Simulation summary

When a Fm-3m Cu(111)/P63/mmc BaAgSb(0001) junction is calculated with r2SCAN+rVV10, the shortest film–substrate distance is 3.17 angstrom and the interface dipole is 3.57 eV.
When LaSnBi (P4/nmm) is calculated with r2SCAN, the volume per atom is 31.9 Å^3/atom.
We ran r2SCAN+rVV10 on a C2/m CuAl(10-1)/R-3c Al2O3(0001) junction and found that its shortest film–substrate distance is 1.91 angstrom and its interface dipole is 1.62 eV.
We ran r2SCAN+rVV10 on a P63/m Ca5P3O12F(0001)/R-3m Sr3P2O8(0001) junction and found that its interfacial work of separation is 1.05 J m-2, its shortest film–substrate distance is 2.32 angstrom and its interface dipole is 1.29 eV.
We ran r2SCAN+rVV10 on a P-3m1 Ge2Sb2Te5(0001)/Cmcm NaAlF4(010) junction and found that its interfacial work of separation is 0.217 J m-2, its shortest film–substrate distance is 3.29 angstrom and its interface dipole is 0.263 eV.
We ran r2SCAN+rVV10 on Sr-terminated SrSnO3(010) with a Tl(0001) overlayer and found that its interfacial distance is 2.93 angstrom.
When a P6/mmm VB2(10-12)/P2/c YTaO4(11-1) junction, coincidence cell 2 is calculated with r2SCAN+rVV10 (remark: this method failed a lab check: work of separation), the interfacial work of separation is 1.80 J m-2.
We ran r2SCAN+rVV10 with HSE06 band edges on a F-43m GaSb(100)/Fm-3m LiF(100) heterostructure and found that its valence band offset of GaSb with respect to LiF is 6.20 eV and its conduction band offset of GaSb with respect to LiF is -5.04 eV.